PBEsol predicts that Ce2In8Pd (space group P4/mmm, tetragonal) (at a pressure of 2 GPa) has a volumetric strain of -2.592 %. r²SCAN predicts that In3P2Sb (space group I4/mmm) (at 1 GPa) has a volumetric strain of -1.391 %. r2SCAN+D3(BJ) predicts that O2Se (space group P4_2/mbc, tetragonal) (at a pressure of 1.5 GPa) has a volumetric strain of -4.383 %. PBEsol predicts that CrPd2Ag (space group P4/mmm) (at 8 GPa) has a volumetric strain of -4.296 %.